First-principles data

| formula | space group | case | functional | remark | result |
|---|---|---|---|---|---|
| wurtzite GaN | - | iron-fluorine pair (Fe_Ga–F_i), net magnetization 4 μB (q = 0), 5 μB (q = -1) | hybrid DFT (HSE06) | the same atoms are lower as another defect; such values missed their lab check | spectral width of the emission at T = 0 K (e⁻ capture, initial q = 0) 0.51 eV |
| zinc-blende GaAs | - | palladium atom occupying a gallium lattice site, net magnetization 2 μB (q = +1), 3 μB (q = 0) | hybrid DFT (HSE06) | the spin is unsure; such values missed their lab check | spectral width of the emission at T = 0 K (e⁻ capture, initial q = +1) 0.09 eV |
| m-HfO2 | - | titanium-lithium pair (Ti_Hf–Li_i), net magnetization 0 μB (q = +1), 1 μB (q = 0) | HISS | such values missed their lab check | spectral width of the emission at T = 0 K (e⁻ capture, initial q = +1) 0.59 eV |
| alpha-quartz SiO2 | P3_221, #154 | nitrogen-lithium pair (N_O–Li_i), net magnetization 1 μB (q = +1), 0 μB (q = 0) | HISS | such values missed their lab check | spectral width of the emission at T = 0 K (e⁻ capture, initial q = +1) 0.73 eV; emission bandwidth at 0 K for hole capture by a center of charge 0 0.73 eV |
| diamond cubic Si | Fd-3m | Zn on Si's site next to interstitial C, net spin 1 μB at charge -1 and 0 μB at charge -2, in a metastable form at charge -1 | DD-r²SCAN | the same atoms are lower as another defect; such values missed their lab check | emission bandwidth at 0 K for hole capture by a center of charge -2 0.13 eV |
| wurtzite AlN | P63mc | W on Al's site, net spin 3 μB at charge 0 and 4 μB at charge -1 | hybrid DFT (HSE06) | the spin is unsure; such values missed their lab check | emission bandwidth at 0 K for hole capture by a center of charge -1 0.45 eV |
| α-Al2O3 | R-3c, #167 | fluorine-vacancy pair (F_O–v_O), net magnetization 1 μB (q = +2), 0 μB (q = +1) | DFT (r2SCAN) | the pair isn't bound at some charges; such values missed their lab check | spectral width of the emission at T = 0 K (e⁻ capture, initial q = +2) 0.75 eV; emission bandwidth at 0 K for hole capture by a center of charge +1 0.77 eV |
| monoclinic Ga2O3 | - | nitrogen-vacancy pair (N_O–v_O), first O site 4-coordinate by Ga, mean 2.01 Å, second O site 3-coordinate by Ga, mean 1.87 Å, spin-only moments 1 μB (charge 0) and 0 μB (charge -1), charge 0 in a higher-lying local minimum | DD-r²SCAN | one charge is never the lowest (negative U); the host also self-traps holes; such values missed their lab check | emission bandwidth at 0 K for hole capture by a center of charge -1 0.52 eV |
| zinc-blende InP | F-43m, #216 | rhodium atom occupying an indium lattice site, net magnetization 1 μB (q = +1), 2 μB (q = 0) | hybrid DFT (HSE06) | the spin is unsure; such values missed their lab check | spectral width of the emission at T = 0 K (e⁻ capture, initial q = +1) 0.14 eV; emission bandwidth at 0 K for hole capture by a center of charge 0 0.13 eV |
| HfZrO4 | Pc | Ge on Hf's site, net spin 1 μB at charge -1 and 0 μB at charge -2 | hybrid DFT (HSE06) | one charge is never the lowest (negative U); the host also self-traps holes; such values missed their lab check | emission bandwidth at 0 K for hole capture by a center of charge -2 0.58 eV |
| beta-Si3N4 | P6_3/m, #176 | interstitial tantalum, net magnetization 2 μB (q = +3), 3 μB (q = +2) | DD-r²SCAN | such values missed their lab check | spectral width of the emission at T = 0 K (e⁻ capture, initial q = +3) 0.52 eV; emission bandwidth at 0 K for hole capture by a center of charge +2 0.52 eV |
| monoclinic ZrO2 | P21/c | La on Zr's site, net spin 1 μB at charge 0 and 0 μB at charge -1 | HISS | the same atoms are lower as another defect; such values missed their lab check | spectral width of the emission at T = 0 K (e⁻ capture, initial q = 0) 0.70 eV |
| cubic Y2O3 | - | hafnium atom occupying an yttrium lattice site, on Y bonded to 6 O at 2.28 Å on average, magnetization 1 μB per cell at charge 0 and 0 μB per cell at charge -1, not the lowest-energy form at charge -1 | hybrid DFT (HSE06) | a lower electronic state was found; the host also self-traps holes; such values missed their lab check | emission bandwidth at 0 K for hole capture by a center of charge -1 0.49 eV |
| 4H-SiC | P63mc | Ti on Si's site next to a vacancy of Si, on the hexagonal site of Si and the quasi-cubic site of Si, net spin 3 μB at charge -1 and 2 μB at charge -2 | DD-r²SCAN | the same atoms are lower as another defect; the spin is unsure; such values missed their lab check | spectral width of the emission at T = 0 K (e⁻ capture, initial q = -1) 0.30 eV; emission bandwidth at 0 K for hole capture by a center of charge -2 0.36 eV |
| BN | F-43m | N on B's site, net spin 1 μB at charge -1 and 0 μB at charge -2, in a metastable form at charge -2 | HISS | such values missed their lab check | emission bandwidth at 0 K for hole capture by a center of charge -2 0.60 eV |
| C | Fd-3m | interstitial B, net spin 1 μB at charge 0 and 0 μB at charge -1 | DD-r²SCAN | the same atoms are lower as another defect; may be a broken-symmetry spin state; it has rearranged away from the named sites; such values missed their lab check | spectral width of the emission at T = 0 K (e⁻ capture, initial q = 0) 0.34 eV; emission bandwidth at 0 K for hole capture by a center of charge -1 0.30 eV |